First-principles data

Y4Fe4InGa (C2/m) was studied in r2SCAN+rVV10, where its DOS near E_F (about ±0.4 eV) equals 0.809 states/eV per atom and its Y2Fe2In–Y2Fe2Ga mixing energy (Cmmm endmembers as reference) equals 8.829 meV atom⁻¹.

The (110) surface of L10 CoNi (5.1 Å thick film) was studied in WC, where its magnetic moment per atom equals 1.26 μB per atom.

TaNb5B8 (C2) was studied in PBEsol, where its DOS near E_F (about ±0.4 eV) equals 0.292 states/eV per atom and its Ta3B4–Nb3B4 mixing energy (Immm endmembers as reference) equals -4.088 meV atom⁻¹.

A neutral missing O atom (site 2 of 4) in ZnTiNb2O8 (P2) (24-atom simulation cell) was studied in PBEsol+DMFT, where its largest lasting magnetic moment of any d shell in the paramagnetic regime equals 0.899 μ_B and its largest instantaneous d-shell magnetic moment equals 1.482 μ_B.

Within PBEsol, Cd substituting for Zn in CaZn2GaAl (I-4m2) (1 in 10) is found to have a substitution energy E_sub of 0.36 eV.

Within r2SCAN+rVV10+SOC, a Ti-on-Ta substitution (site 2 of 3) in Ta6NbN7 (Pm) (substitution level 1/12) (remark: doubtful: it includes the strain energy of another functional's geometry) is found to have a substitution energy E_sub of -0.48 eV.

A Si-on-C substitution (site 1 of 3) in EuH2C2O6 (Amm2) (substitution level 1/8) was studied in PET-OMat-S+D3(BJ) (machine-learned potential), where its substitution energy E_sub equals -0.71 eV.

Within PBEsol, Zr4Ni4LiAg (P4/m) is found to have a V/N of 16.2 Å3/atom.

Within HSE06, Ge substituting for In (site 3 of 4) in In4Al4P7As (Pm) (1 in 8) (remark: doubtful: it includes the strain energy of another functional's geometry) is found to have a substitution energy E_sub of 1.41 eV.

Within r2SCAN+rVV10, the (100) surface of Cu2GeS2Te (Imm2) (7.8 Å thick film) is found to have a theoretical energy gap of 0.45 eV.

A slab cut parallel to the (001) plane of Ni4Al (~7 Å thick, outermost Al replaced by Mo) was studied in PBEsol, where its work function equals 4.93 eV.

A neutral H interstitial defect in VNbCSn (P-3m1) (32-atom simulation cell) was studied in mBEEF, where its DOS near E_F (about ±0.4 eV) equals 0.579 states/eV per atom.

The (100) surface of Ge4Si (C2/m) (H-capped slab of thickness 17.2 Å) was studied in r2SCAN, where its slab thickness between the outermost non-H nuclei equals 16.00 Å and its d_min (non-H atoms only) equals 2.349 Å.

Neutral Ta on the Nb site (site 4 of 5) in TaNb14Rh (P4/mmm) (32-atom simulation cell) was studied in vdW-DF2, where its DOS near E_F (about ±0.4 eV) equals 1.165 states/eV per atom.

Within r2SCAN, Ga4AlP4Sb (Cm) is found to have a theoretical energy gap of 0.20 eV.

The (11-20) surface of BaZnSi (P6_3/mmc) (6.4 Å thick film) was studied in r2SCAN, where its work function equals 3.19 eV.